Calculated properties

harmonic transition-state theory on r2SCAN+rVV10//rev-vdW-DF2 run on reaction Ru(EtCp)2* → Ru(EtCp)* + (EtCp)* on Al-terminated RuAl(100) precovered with 1.2 (EtCp) per nm², 1.61 nm² cell (remark: the same calculation in rev-vdW-DF2 missed its lab check on clean surfaces' barriers; the barrier may be too high, as the path starts above the reactants' lowest state; the layer rearranges into a higher form than its reference, and a lower one may exist; the search may have missed a lower arrangement of the layer; the saddle is mainly another motion than the bond's breaking; may be too fast, as any rise to the separated fragments isn't counted) finished: log₁₀ of the forward rate constant kf (s⁻¹) at 200 °C = -18.9, log₁₀ of the forward rate constant kf (s⁻¹) at 300 °C = -13.4, log₁₀ of the forward rate constant kf (s⁻¹) at 400 °C = -9.5, log10 of the reactive sticking coefficient at 300 °C, neglecting site blocking by the layer = -25.3
harmonic transition-state theory on r2SCAN+rVV10//rev-vdW-DF2 run on the reaction Ni(iPr-dad)2* → Ni(iPr-dad)* + iPr-dad* on Al-terminated Ni2Al3(10-11), iPr-dad: 1,4-diisopropyl-1,4-diazabutadiene (remark: the same calculation in rev-vdW-DF2 missed its lab check on barriers; may include the slab's own magnetism; the path may rise further; only an estimate, as no saddle converged) finished: log₁₀ of the forward rate constant kf (s⁻¹) at 200 °C = 2.4, log₁₀ of the forward rate constant kf (s⁻¹) at 300 °C = 4.1, log₁₀ of the forward rate constant kf (s⁻¹) at 400 °C = 5.3, log10 of the reactive sticking coefficient at 300 °C = 0.0
r2SCAN+rVV10 run on GaAs(110) with 1 ML OH atop surface Ga and 1 ML H atop surface As (one per site), band of the antisymmetric C-H stretch of CH3 bonded to Si (6 modes per cell) at the reacting site after the step O-H* + SiMe3(NMe2) → O-SiMe3* + HNMe2, 1.4 nm² cell (remark: not checked against measurements; the product may have lower forms) finished: integrated IR absorption intensity per cell, polarised along the surface normal = 31 km/mol
r2SCAN with a full core hole run on amorphous In-Ga oxide (In:Ga = 1:5), O atom (neighbours Ga at 1.87 Å (which has 5 O), Ga at 1.88 Å (4 O), Ga at 1.96 Å (4 O); 2.87 Å from the defect) at an O vacancy (charge +2; the missing O was bonded to 2 In and 2 Ga; nearest metals Ga at 2.0 Å, In at 2.4 Å, In at 3.0 Å, Ga at 3.1 Å and In at 3.3 Å) (remark: such values missed their lab check; a learned potential made the glass; includes a lasting rearrangement of the glass) finished: change in oxygen K-edge X-ray absorption onset energy from that of the same atom without the defect = 0.58 eV, E_centroid(with defect) − E_centroid(without defect) for the same atom's O K-edge absorption = 0.12 eV
r2SCAN on HSE06 geometries run on 4H-SiC in P6_3mc, no. 186, As_Si-Be_Si, 4H polytype, charge 0, spin 1/2, on the hexagonal site of Si and the quasi-cubic site of Si, about C1 symmetry, nucleus: C with 4 Si at 1.89 to 1.90 Å, 2.96 Å from the atom with the most spin (remark: in a test radical the isotropic part was over 25% off the all-electron value) finished: isotropic ¹³C hyperfine coupling constant = 16.3 MHz, ¹³C anisotropic hyperfine parameter b (A∥ = a + 2b) = 7.27 MHz
r²SCAN run on In-Zn-O in the amorphous phase (In:Zn at. ratio 1:3), In atom (neighbours O at 2.09, 2.09, 2.11, 2.17 and 2.43 Å; nearest metal Zn at 2.83 Å; 4.85 Å from the defect) at an O vacancy holding one H (charge 0; as H on metal; the missing O was bonded to 4 Zn; nearest metals Zn at 1.9 Å, Zn at 2.1 Å, Zn at 2.1 Å, Zn at 2.7 Å and Zn at 3.3 Å) (remark: a learned potential made the glass; the structure isn't a minimum in HSE06; it may ionize in a larger cell; this form is never the stable one in HSE06) finished: atomic s spin population ρs in the PAW sphere = 0.004 electrons, atomic p spin population (PAW sphere) = 0.001 electrons, l = 2 spin population in the atom's PAW augmentation sphere = 0.000 electrons
r2SCAN with HSE06 band edges run on ordered Ga0.125Al0.875N in Cm, no. 8, Ca_Al center, an ordered alloy, on the 2a site with 4 N neighbours at a mean 1.90 Å (remark: a further charge may be stable; this method missed its lab check) finished: highest thermodynamically stable charge state = 0.00 e, lowest stable defect charge state = -1 e
DD-PBE0 on HSE06 geometries run on β-Si3N4, Hg_Si center, charge -3, spin 1/2, about Cs symmetry, nucleus: N with 2 Si at 1.65 Å and 1 Hg at 2.21 Å, 2.21 Å from the atom with the most spin (remark: this charge is never the stable one) finished: ¹⁴N isotropic hyperfine coupling constant = 20.1 MHz, dipolar hyperfine coupling T of ¹⁴N (A∥ = A_iso + 2T) = 7.78 MHz, ¹⁴N nuclear quadrupole coupling constant = -1.42 MHz, N↑ − N↓ in the atom's Voronoi cell = 0.143 electrons
r2SCAN on HSE06 geometries run on Ge, Ta_Ge center, at the measured lattice, charge -1, spin 1, about Td symmetry, nucleus: Ge with 4 Ge at 2.44 to 2.45 Å, 4.03 Å from the atom with the most spin, mean of 12 alike finished: N↑ − N↓ in the atom's Voronoi cell = 0.018 electrons
GGA-PBEsol run on Pt in Fm-3m, no. 225, free-standing 1.13 nm thick (111) film, 5 atomic layers, with 7.5 Cl atoms/nm² adsorbed in an ordered layer on the top face finished: adsorbate height h_Cl measured from the film's topmost atom = 2.27 Å, shortest Cl(ads)–Pt interatomic distance = 2.27 Å
HSE run on ordered In0.125Al0.875N in Cm, no. 8, Pd_In center, an ordered alloy finished: zero-phonon line for hole capture in charge state -1 = 2.54 eV, lattice relaxation energy for hole capture by the -1 charge state = 0.50 eV, average phonon energy ⟨ħω⟩ for hole trapping at a defect of charge -1 = 77 meV, Huang–Rhys factor (lower bound) for hole capture in the -1 charge state = 6.5, classical barrier for nonradiative hole capture in charge state -1 = 2.11 eV, PL peak position for radiative hole capture by the -1 charge state = 2.05 eV
TASK on r2SCAN geometries run on AlP (F-43m) with 6.25% of the Al atoms replaced by C (1.5×10²¹ cm⁻³), periodic array of neutral dopants, at the undoped r2SCAN lattice, no spin-orbit coupling (remark: not checked against measurements) finished: v_doped/v_undoped (conduction band velocity, supercell folding corrected, at the filling level for one electron per dopant) = 0.80, Bloch spectral weight of the unfolded CB where EF would lie if each dopant donated one electron = 64 %, C character of the conduction band at the Fermi level corresponding to one electron per dopant = 15 %, fraction of the conduction band on the replaced host atom prior to doping, at the filling level for one electron per dopant = 3.4 %
HSE06 on r2SCAN geometries run on amorphous In-Zn oxide (In:Zn = 2:1), O atom (bonded to 3 In and 1 Zn at 2.04 to 2.24 Å), defect-free, quenched sample 3 (remark: such values missed their lab check; a learned potential made the glass) finished: ¹⁷O C_Q = -1.50 MHz
binary-encounter-Bethe (BEB) theory on G0W0 levels//ωB97X-D3(BJ) run on gaseous BMe(AsH3), name: (arsine)(methyl)boron (remark: not checked against measurements; a ground state's spin is unsure) finished: Maxwellian-averaged ionization rate coefficient at an electron temperature of 2 eV = 6.9e-16 m³/s, Maxwellian-averaged ionization rate coefficient at an electron temperature of 3 eV = 4.2e-15 m³/s, Maxwellian-averaged ionization rate coefficient at an electron temperature of 5 eV = 2.2e-14 m³/s, Maxwellian-averaged ionization rate coefficient at an electron temperature of 10 eV = 9.7e-14 m³/s
r2SCAN+rVV10 run on α-cristobalite SiO2(101) with 4.9 single silanols per nm², band of the O-H stretch of weakly hydrogen-bonded OH bonded to Si (the higher in wavenumber of 2 such; 2 modes per cell) at the reacting site before the step O-SiMe3* + AlCl3 → O-AlCl2* + SiMe3Cl (earlier: SiMe3(NMe2) binds at O-H and loses NMe2 as HNMe2), 1.6 nm² cell finished: bond length averaged over the stretching bonds = 0.965 Å, longitudinal Cartesian force constant between the bonded atoms = 48.6 eV/Å², d(H···O) = 2.42 Å
HSE06 on r2SCAN geometries run on amorphous In-Ga oxide (In:Ga = 1:2), O atom (bonded to 3 Ga; 2.84 Å from the defect) at an O vacancy holding two H (charge 0; as two H on metals; the missing O was bonded to 3 Ga; nearest metals Ga at 1.9 Å, Ga at 2.3 Å, Ga at 2.4 Å, Ga at 2.9 Å and Ga at 3.0 Å) (remark: such values missed their lab check; a learned potential made the glass) finished: ¹⁷O C_Q = 6.53 MHz
PBE0-D3(BJ)//ωB97X-D3(BJ) run on gas-phase dissociative ionization e⁻ + NbCl4(NHtBu) → NbCl4 + NHtBu⁺ (rearranged) + 2 e⁻ (remark: not checked against measurements) finished: 0 K thermochemical threshold energy = 7.54 eV
r²SCAN run on cation–anion codoped Pca2₁ ZrO2 (Nb on 6.25% of cation sites, N on 3.12% of anion sites), stress-free, one quasi-random Zr30Nb2O62N2 cell, uniform polarization reversal with the polar and spacer layers swapping roles (remark: the same calculation in r2SCAN+rVV10 missed its lab check; another path to the same state is lower; real films switch at far lower fields) finished: intrinsic coercive field from the maximum slope of the switching path, forward = 10.9 MV/cm, intrinsic coercive field from the maximum slope of the switching path, backward = 10.8 MV/cm
r2SCAN+rVV10 run on Ba:Hf0.5Zr0.5O2 in the antipolar Pbca phase, 3.12 cation% Ba, with compensating V_O on 1.56% of O sites, clamped to the polar phase's (111) plane at +1% biaxial strain, in its own lowest orientation, one quasi-random Zr16Hf15BaO63 cell (remark: not checked against measurements) finished: pseudocubic lattice parameter, shortest axis = 5.055 Å, middle pseudocubic lattice parameter = 5.118 Å, largest pseudocubic lattice parameter = 5.289 Å
r2SCAN molecular dynamics run on bare cubic TaN(100), recoil ejection of Ta from the surface, kick along the outward normal to the Ta atom, which has 5 Ta-N bonds to the surface and lies 0.35 Å below the highest atom, 0.77 nm² cell at 0 K, one trajectory after a recoil of 9.477 eV finished: sphere-integrated magnetic moment on the Ta after 16.41 fs = 0.56 μB, sphere-integrated magnetic moment on the Ta after 36.06 fs = 1.34 μB, sphere-integrated magnetic moment on the Ta after 55.71 fs = 1.63 μB, sphere-integrated magnetic moment on the Ta after 78.17 fs = 2.12 μB, sphere-integrated magnetic moment on the Ta after 109.04 fs = 2.45 μB, sphere-integrated magnetic moment on the Ta after 151.15 fs = 2.17 μB
r²SCAN run on Ca and Ti co-doped wurtzite Al0.67Sc0.33N (4.17% and 4.17% of cation sites, respectively), stress-free, one quasi-random Al28Sc16Ti2Ca2N48 cell, lowest unconstrained path found for polarization reversal in 48 formula units (remark: not checked against measurements; its saddle is one of uniform reversal) finished: ferroelectric switching barrier = 64.6 meV per formula unit
harmonic transition-state theory on optB88-vdW//rev-vdW-DF2 run on SiH2I2* → SiHI2* + H* on I-precovered, Si-terminated tetragonal MoSi2(112) (5.6 I/nm²), 1.24 nm² cell (remark: the same calculation in rev-vdW-DF2 missed its lab check on clean surfaces' barriers; the surface itself rearranges; the barrier may be far too high, as the path may not begin at the reactant's lowest pose; the layer rearranges into a higher form than its reference, and a lower one may exist; the search may have missed a lower arrangement of the layer) finished: log₁₀ of the forward rate constant kf (s⁻¹) at 200 °C = -3.0, log₁₀ of the forward rate constant kf (s⁻¹) at 300 °C = -0.2, log₁₀ of the forward rate constant kf (s⁻¹) at 400 °C = 1.8
r²SCAN run on amorphous In-Ga-Zn oxide (In:Ga:Zn = 1:4:1), O atom (bonded to 3 Ga at 1.87 to 1.90 Å), defect-free, quenched sample 8 (remark: such values missed their lab check; a learned potential made the glass) finished: ¹⁷O C_Q = 6.56 MHz, quadrupole asymmetry parameter η = 0.22
HSE run on β-Ga2O3, N_O-Zn_Ga, charge +3, spin 1/2, on the Ga site with 4 O at a mean 1.84 Å and the O site with 3 Ga at a mean 1.91 Å, about Cs symmetry, nucleus: Zn with 3 O at 1.85 to 1.92 Å, part of the defect, 2.35 Å from the atom with the most spin (remark: the isotropic part lacks core polarization) finished: ⁶⁷Zn Fermi contact parameter a = -6.95 MHz, ⁶⁷Zn anisotropic hyperfine constant b (A∥ = a + 2b) = 2.72 MHz
optB86b-vdW on r2SCAN geometries run on V2AlC in P6_3/mmc, no. 194, La_Al center (remark: not checked against measurements; may not be converged with the cell's size) finished: dissolution energy of La with elemental bulk La and Al as reference states = 3.32 eV
ωB97M-V//r2SCAN+rVV10 run on BaF2(111) surface, reaction Ba(NH3)* + NH3(g) → Ba(NH3)2* at a top Ba atom (originally bonded to 7 F), 1.48 nm² cell (remark: not checked against measurements) finished: reaction energy of the ligand uptake step = -0.40 eV
DD-r2SCAN run on zinc-blende AlAs in F-43m, Ge on Al's site, net spin 0 μB at charge +1 and 1 μB at charge 0 finished: configuration-coordinate difference ΔQ between the q = +1 and q = 0 equilibrium geometries = 1.79 amu^½ Å, maximum ionic displacement between the +1 and 0 charge states = 0.09 Å
r²SCAN run on amorphous InGaZnO_x (In/Ga/Zn molar ratio 1/2/1), O atom (neighbours Ga at 1.81 Å (which has 4 O), Zn at 1.87 Å (3 O), In at 2.08 Å (5 O); 2.71 Å from the defect) at an O vacancy (charge 0; the missing O was bonded to 1 In, 1 Ga and 1 Zn; nearest metals Ga at 1.7 Å, In at 1.8 Å, Zn at 1.9 Å, Ga at 3.7 Å and In at 4.0 Å) (remark: such values missed their lab check; a learned potential made the glass) finished: ¹⁷O C_Q = 5.26 MHz, quadrupole asymmetry parameter η = 0.73
HSE run on charge-compensated Tb-doped tetragonal Hf0.5Zr0.5O2 (P42/nmc) with Tb on 6.25% of cation sites and vacancies on 1.56% of O sites, stress-free, one quasi-random Hf15Zr15Tb2O63 cell (remark: not checked against measurements; 4f levels left out) finished: calculated band gap (counting any defect levels) = 5.84 eV
r²SCAN run on oxygen-vacancy–hydrogen complex near the interface of an amorphous HfO2 film on amorphous SiO2, 0.3 Å into the amorphous HfO2 from interface 1 (remark: one site in one model; its depth differs with its charge; not checked against measurements) finished: binding energy versus interstitial H 4.0 Å into amorphous SiO2, positive if bound, n-type limit with EF at the a-HfO2 CBM = 0.65 eV
r²SCAN run on P atom occupying an Ta site in amorphous Ta50N32O18, mean over sites (remark: not checked against measurements; a learned potential made the glass; other atoms move most in some hops; some hops differ from the host atom's; only 2 sites gave a value; sites were chosen for an easy hop of the host's atom) finished: activation energy of the vacancy hop relative to that of Ta itself (difference in barriers minus vacancy binding) = 0.67 eV
harmonic transition-state theory on optB88-vdW//rev-vdW-DF2 run on Langmuir–Hinshelwood step Si2H6* + Br* → SiH3SiH2* + HBr* on Br-precovered (7.4 Br per nm²), Si-terminated Mo3Si(110), 1.35 nm² cell (remark: the same calculation in rev-vdW-DF2 missed its lab check on clean surfaces' barriers; the layer rearranges into a higher form than its reference, and a lower one may exist; an adsorbed state may be short-lived; the barrier may be too low, as DFT didn't follow the whole path) finished: log10(k_rev/s⁻¹) at 300 °C, per site at unit coverages = 2.9